Calculated properties

We ran HSE06 on CsTbCdCl6 (P312) (remark: 4f levels left out) and found that its calculated direct band gap is 5.66 eV. We ran r2SCAN+U on Ag3CuF6 (P-1) and found that its calculated direct band gap is 0.46 eV. We ran HSE06 on monoclinic C10H12ClN3O3S (#9) and found that its calculated direct band gap is 4.88 eV and its calculated SOC-corrected band gap is 4.88 eV. When RbMoBr6 (C2/c) is calculated with HSE06, the calculated direct band gap is 1.09 eV. When cubic Y-Ir-Zn compound YIrZn4 (#216) is calculated with HSE06, the calculated direct band gap is 1.24 eV, the calculated SOC-corrected band gap is 1.04 eV and the calculated smallest direct gap including spin–orbit coupling (SOC) is 1.22 eV. When monoclinic ordered SnTe0.5S1.5 (#12) is calculated with HSE06, the calculated direct band gap is 1.22 eV, the calculated SOC-corrected band gap is 1.04 eV and the calculated smallest direct gap including spin–orbit coupling (SOC) is 1.16 eV. When monoclinic cadmium nickel plutonium oxide CdNiPuO6 (#15) is calculated with HSE06, the calculated direct band gap is 2.49 eV. When KZn4P3 (R-3m) is calculated with GW (G0W0 from r2SCAN), the calculated direct band gap is 1.46 eV, the renormalisation factor Z at the valence-band maximum is 0.77, the Z factor at the conduction band edge is 0.78, the calculated SOC-corrected band gap is 1.29 eV and the calculated smallest direct gap including spin–orbit coupling (SOC) is 1.45 eV. When Ca7SnN6 (Ibam) is calculated with HSE06, the calculated direct band gap is 2.20 eV, the calculated SOC-corrected band gap is 2.09 eV and the calculated smallest direct gap including spin–orbit coupling (SOC) is 2.20 eV. We ran r2SCAN+rVV10 on C14H22N8O12 (P-1) and found that its calculated direct band gap is 2.85 eV. We ran HSE06 on monoclinic barium vanadium selenide Ba2VSe4 (#11) and found that its calculated direct band gap is 1.33 eV. We ran HSE06 on tetragonal barium copper vanadium oxide BaCu2V2O8 (#122) and found that its calculated direct band gap is 3.62 eV. When trigonal cesium strontium holmium chloride CsSrHoCl6 (#149) is calculated with HSE06 (remark: 4f levels left out), the calculated direct band gap is 7.01 eV. We ran HSE06 on βII-lithium cobalt silicate and found that its calculated direct band gap is 5.00 eV. We ran HSE06 on BeInAlS4 (I-4) and found that its calculated direct band gap is 3.43 eV and its calculated SOC-corrected band gap is 3.43 eV. We ran HSE06 on monoclinic sodium silver plutonium bromide Na2AgPuBr8 (#10) and found that its calculated direct band gap is 0.91 eV. When Na2NiInF7 (Pnma) is calculated with HSE06, the calculated direct band gap is 5.39 eV. When RaCeAs2 (R-3m) is calculated with HSE06, the calculated direct band gap is 1.18 eV, the calculated SOC-corrected band gap is 0.91 eV and the calculated smallest direct gap including spin–orbit coupling (SOC) is 1.08 eV. We ran HSE06 on monoclinic sodium iridium hydride Na2IrH7 (#15) and found that its calculated direct band gap is 4.94 eV, its calculated SOC-corrected band gap is 4.58 eV and its calculated smallest direct gap including spin–orbit coupling (SOC) is 4.79 eV. We ran r2SCAN+U on monoclinic MnRbP2O7 (#14) and found that its calculated direct band gap is 1.52 eV. We ran HSE06 on monoclinic potassium lanthanum neptunium telluride K3LaNp2Te6 (#12) and found that its calculated direct band gap is 1.96 eV. We ran HSE06 on monoclinic strontium thorium neptunium nitride Sr3Th2NpN6 (#12) and found that its calculated direct band gap is 1.27 eV. We ran r2SCAN+rVV10 on triclinic C17H11Cl2N3O (#2) and found that its calculated direct band gap is 2.48 eV. When KNaCmNbO5 (P4/nmm) is calculated with r2SCAN, the calculated direct band gap is 2.89 eV.